Simulation summary

Calculations on gaseous SeHEt (name: ethylhydridoselenium) with G0W0@ωB97X-D3(BJ)//ωB97X-D3(BJ) yield a binding energy of occupied level 7 counted down from the HOMO, degenerate levels counted once of 16.1 eV.
Calculations on gaseous W(C6H6) (name: (benzene)tungsten) with G0W0@ωB97X-D3(BJ)//ωB97X-D3(BJ) (remark: not checked against measurements; a ground state's spin is unsure) yield a binding energy of occupied level 7 counted down from the HOMO, degenerate levels counted once of 13.4 eV, a binding energy of occupied level 8 counted down from the HOMO, degenerate levels counted once of 15.1 eV, a binding energy of occupied level 9 counted down from the HOMO, degenerate levels counted once of 15.3 eV, a binding energy of occupied level 10 counted down from the HOMO, degenerate levels counted once of 16.3 eV, a binding energy of occupied level 11 counted down from the HOMO, degenerate levels counted once of 17.9 eV and a binding energy of occupied level 12 counted down from the HOMO, degenerate levels counted once of 20.0 eV.
With G0W0@ωB97X-D3(BJ)//ωB97X-D3(BJ), we obtain for gaseous Rh(C2H4) (name: (ethylene)rhodium) (remark: not checked against measurements) a binding energy of occupied level 7 counted down from the HOMO, degenerate levels counted once of 8.3 eV, a binding energy of occupied level 8 counted down from the HOMO, degenerate levels counted once of 8.7 eV, a binding energy of occupied level 9 counted down from the HOMO, degenerate levels counted once of 10.4 eV, a binding energy of occupied level 10 counted down from the HOMO, degenerate levels counted once of 10.6 eV, a binding energy of occupied level 11 counted down from the HOMO, degenerate levels counted once of 12.5 eV and a binding energy of occupied level 12 counted down from the HOMO, degenerate levels counted once of 14.3 eV.
With G0W0@ωB97X-D3(BJ)//ωB97X-D3(BJ), we obtain for gaseous ReO2H (name: hydridodioxorhenium) (remark: not checked against measurements; a ground state's spin is unsure) a binding energy of occupied level 7 counted down from the HOMO, degenerate levels counted once of 13.7 eV, a binding energy of occupied level 8 counted down from the HOMO, degenerate levels counted once of 14.1 eV, a binding energy of occupied level 9 counted down from the HOMO, degenerate levels counted once of 14.4 eV, a binding energy of occupied level 10 counted down from the HOMO, degenerate levels counted once of 14.5 eV, a binding energy of occupied level 11 counted down from the HOMO, degenerate levels counted once of 14.7 eV and a binding energy of occupied level 12 counted down from the HOMO, degenerate levels counted once of 14.9 eV.
With G0W0@ωB97X-D3(BJ)//ωB97X-D3(BJ), we obtain for gaseous P(vinyl)2 (name: divinylphosphorus) (remark: not checked against measurements) a binding energy of occupied level 7 counted down from the HOMO, degenerate levels counted once of 11.8 eV, a binding energy of occupied level 8 counted down from the HOMO, degenerate levels counted once of 12.2 eV, a binding energy of occupied level 9 counted down from the HOMO, degenerate levels counted once of 13.9 eV, a binding energy of occupied level 10 counted down from the HOMO, degenerate levels counted once of 14.2 eV, a binding energy of occupied level 11 counted down from the HOMO, degenerate levels counted once of 15.6 eV and a binding energy of occupied level 12 counted down from the HOMO, degenerate levels counted once of 16.2 eV.
Calculations on gaseous Et2O (name: diethyl ether) with G0W0@ωB97X-D3(BJ)//ωB97X-D3(BJ) yield a binding energy of occupied level 7 counted down from the HOMO, degenerate levels counted once of 15.0 eV, a binding energy of occupied level 8 counted down from the HOMO, degenerate levels counted once of 15.5 eV, a binding energy of occupied level 9 counted down from the HOMO, degenerate levels counted once of 16.8 eV and a binding energy of occupied level 10 counted down from the HOMO, degenerate levels counted once of 16.8 eV.
Calculations on gaseous Pt(CO)3(NMe3) (name: tricarbonyl(trimethylamine)platinum) with G0W0@ωB97X-D3(BJ)//ωB97X-D3(BJ) (remark: not checked against measurements) yield a binding energy of occupied level 7 counted down from the HOMO, degenerate levels counted once of 14.6 eV, a binding energy of occupied level 8 counted down from the HOMO, degenerate levels counted once of 15.5 eV, a binding energy of occupied level 9 counted down from the HOMO, degenerate levels counted once of 15.8 eV, a binding energy of occupied level 10 counted down from the HOMO, degenerate levels counted once of 16.3 eV, a binding energy of occupied level 11 counted down from the HOMO, degenerate levels counted once of 16.6 eV and a binding energy of occupied level 12 counted down from the HOMO, degenerate levels counted once of 16.9 eV.
With G0W0@ωB97X-D3(BJ)//ωB97X-D3(BJ), we obtain for gaseous Si(tBu)F2 (name: (tert-butyl)difluorosilicon) (remark: not checked against measurements) a binding energy of occupied level 7 counted down from the HOMO, degenerate levels counted once of 14.1 eV, a binding energy of occupied level 8 counted down from the HOMO, degenerate levels counted once of 15.2 eV, a binding energy of occupied level 9 counted down from the HOMO, degenerate levels counted once of 15.4 eV, a binding energy of occupied level 10 counted down from the HOMO, degenerate levels counted once of 15.7 eV, a binding energy of occupied level 11 counted down from the HOMO, degenerate levels counted once of 15.9 eV and a binding energy of occupied level 12 counted down from the HOMO, degenerate levels counted once of 16.1 eV.
With G0W0@ωB97X-D3(BJ)//ωB97X-D3(BJ), we obtain for gaseous Ge(SiMe3)Cl3 (name: trichloro(trimethylsilyl)germane) a binding energy of occupied level 7 counted down from the HOMO, degenerate levels counted once of 14.2 eV, a binding energy of occupied level 8 counted down from the HOMO, degenerate levels counted once of 14.6 eV, a binding energy of occupied level 9 counted down from the HOMO, degenerate levels counted once of 15.1 eV, a binding energy of occupied level 10 counted down from the HOMO, degenerate levels counted once of 16.1 eV and a binding energy of occupied level 11 counted down from the HOMO, degenerate levels counted once of 18.0 eV.
With G0W0@ωB97X-D3(BJ)//ωB97X-D3(BJ), we obtain for gaseous Cu(acac)(CO) (name: (acetylacetonato)(carbonyl)copper) (remark: not checked against measurements) a binding energy of occupied level 7 counted down from the HOMO, degenerate levels counted once of 10.8 eV, a binding energy of occupied level 8 counted down from the HOMO, degenerate levels counted once of 10.9 eV, a binding energy of occupied level 9 counted down from the HOMO, degenerate levels counted once of 12.3 eV, a binding energy of occupied level 10 counted down from the HOMO, degenerate levels counted once of 12.9 eV, a binding energy of occupied level 11 counted down from the HOMO, degenerate levels counted once of 13.5 eV and a binding energy of occupied level 12 counted down from the HOMO, degenerate levels counted once of 13.7 eV.